Within r2SCAN molecular dynamics, the recoil ejection of Nb from the surface of bare Nb(100) (kick along the outward normal to the Nb atom, which has 9 Nb-Nb bonds to the surface and is outermost, 0.87 nm² cell at 0 K, one trajectory after a recoil of 7.7 eV) is found to have an instantaneous E_k of Nb in the surface-normal direction at 142.44 fs of 0.92 eV, an instantaneous E_k of Nb in the surface-normal direction at 178.44 fs of 0.68 eV and an instantaneous E_k of Nb in the surface-normal direction at 226.44 fs of 0.51 eV.